DFT results

According to rev-vdW-DF2, (CH)_S defect in isolated 1L 1T-SnS₂ (remark: such values missed their lab check) has a (+2/+1) charge transition level above the VBM of -0.43 eV, a (+2/+1) charge transition level below the CBM of 1.92 eV, a Fermi-level position of the +2/+1 charge-state transition, with the vacuum level as zero of -7.38 eV, a (+1/-1) charge transition level above the VBM of 0.72 eV, a (+1/-1) charge transition level below the CBM of 0.76 eV and a Fermi-level position of the +1/-1 charge-state transition, with the vacuum level as zero of -6.22 eV.

According to r²SCAN+rVV10, the intralayer interstitial N_i in unsupported monolayer WSi₂N₄ (remark: the same atoms are lower as another defect; an unsure charge correction; such values missed their lab check) has a (-1/-2) charge transition level above the VBM of 2.72 eV, a (-1/-2) charge transition level below the CBM of -0.47 eV and a Fermi-level position of the -1/-2 charge-state transition, with the vacuum level as zero of -2.50 eV.

According to G0W0 from r²SCAN + r²SCAN relaxation energies, Pd at an interstitial site (Pdᵢ) in monoclinic zirconium dioxide (remark: a lower state may be missing; less sure for a partly filled d or f shell; an unsure finite-size correction; the carriers may be the host's own; a charge may not be stable; the host's gap may be too narrow; not converged with the cell's size; not checked against measurements) has a (+4/+3) charge transition level above the VBM of 0.34 eV.

According to rev-vdW-DF2, Pt on Mo's site in free-standing monolayer 2H-MoTe2 (remark: such values missed their lab check) has a (+2/+1) charge transition level above the VBM of -0.28 eV, a (+2/+1) charge transition level below the CBM of 1.39 eV, a Fermi-level position of the +2/+1 charge-state transition, with the vacuum level as zero of -5.36 eV, a (+1/0) charge transition level above the VBM of 0.21 eV, a donor ionization energy (+1/0) of 0.90 eV and a Fermi-level position of the +1/0 charge-state transition, with the vacuum level as zero of -4.87 eV.

At the DFT-r2SCAN level, the complex formed by Al replacing Zr and the O vacancy (Al_Zr–V_O) in HfZrO₄ (HZO) (space group #7) (ordered alloy, lowest-energy configuration for each charge state) (remark: not checked against measurements) shows an acceptor ionization energy (0/-1) of 3.61 eV, a dε(0/-1)/dP, referenced to the VBM of 7 meV/GPa and a pressure coefficient of EC − ε(0/-1) of 6 meV/GPa.

According to DFT-HSE06, Pt at an interstitial site (Ptᵢ) in wurtzite aluminum nitride (remark: a lower state may be missing; spin-orbit coupling matters here, and is left out; less sure for a partly filled d or f shell; the host's gap may be too narrow; this method missed its lab check) has a (+4/+3) charge transition level above the VBM of 0.45 eV, a (+4/+3) charge transition level below the CBM of 5.15 eV, a (+3/+1) charge transition level above the VBM of 1.04 eV, a (+3/+1) charge transition level below the CBM of 4.55 eV, a (+1/0) charge transition level above the VBM of 1.82 eV and a donor ionization energy (+1/0) of 3.78 eV.

According to DFT-r2SCAN, the complex formed by O at an interstitial site and O at an interstitial site (Oᵢ–Oᵢ) in 4H-silicon carbide (space group #186) (lowest formation energy configuration for each q) (remark: not checked against measurements) has a (0/-2) charge transition level above the VBM of 1.89 eV, a dε(0/-2)/dP, referenced to the VBM of 3 meV/GPa and a pressure coefficient of EC − ε(0/-2) of -1 meV/GPa.

At the r²SCAN with HSE06 band edges level, Ta on Al's site in Al7BN8 (space group Cm) (an ordered alloy, on the 4b site with 4 N neighbours at a mean 1.90 Å) (remark: spin-orbit coupling matters here, and is left out; less sure for a partly filled d or f shell; the host's gap may be too narrow) shows a (+2/+1) charge transition level above the VBM of 3.27 eV, a (+2/+1) charge transition level below the CBM of 1.81 eV, a (+1/0) charge transition level above the VBM of 3.62 eV, a donor ionization energy (+1/0) of 1.47 eV, an acceptor ionization energy (0/-1) of 4.26 eV and a (0/-1) charge transition level below the CBM of 0.83 eV.

At the DFT-r2SCAN level, Br replacing O (Br_O) in sapphire (aluminum oxide) (μ_tot(q = +5) = 0 μB, μ_tot(q = +4) = 1 μB) (remark: it has rearranged away from the named sites; one charge is never the lowest (negative U); an unsure charge correction; this method missed its lab check) shows a (+5/+4) charge transition level above the VBM of 0.27 eV and a (+5/+4) charge transition level below the CBM of 6.88 eV.

At the DFT-HSE06 level, GaSe (monolayer, freestanding) with O₂ in place of one selenium atom (remark: depends on the cell's size; the defect holds the carrier little better than the perfect sheet does; such values missed their lab check) shows a (-1/-2) charge transition level above the VBM of 3.33 eV, a (-1/-2) charge transition level below the CBM of -0.48 eV and a Fermi-level position of the -1/-2 charge-state transition, with the vacuum level as zero of -2.98 eV.

According to r²SCAN with HSE06 band edges, Ir replacing Si (Ir_Si) in α-silicon nitride (substitutional on Wyckoff letter c (multiplicity 6), nitrogen coordination number 4, mean neighbour distance 1.74 Å) (remark: spin-orbit coupling matters here, and is left out; less sure for a partly filled d or f shell; a charge may not be stable; the host's gap may be too narrow) has a (-1/-2) charge transition level above the VBM of 4.33 eV and a (-1/-2) charge transition level below the CBM of 1.80 eV.

According to DD-RSH-CAM, As replacing S (As_S) in 2H-tungsten disulphide (space group #194) (remark: may be too deep; this method missed its lab check) has an acceptor ionization energy (0/-1) of 0.14 eV and a (0/-1) charge transition level below the CBM of 1.48 eV.